{"formula": "BCdH5", "sg": "#15", "case": "-1.5% biaxial strain parallel to (001)", "xc": "HSE06", "theoretical bandgap [eV]": 3.53}
{"formula": "PtS2Se4V2", "sg": "#12", "xc": "HSE06+D3(BJ)", "theoretical bandgap [eV]": 0.00}